Calculated properties

With PBEsol, we obtain for orthorhombic In$_{4}$TlI$_{5}$ [Immm, orthorhombic] (remark: doubtful) a m$_{e}$* of 0.24 m_0. With r2SCAN+D3(BJ), we obtain for ScInTe3 [Cmc21] a m$_{e}$* of 0.48 m_0.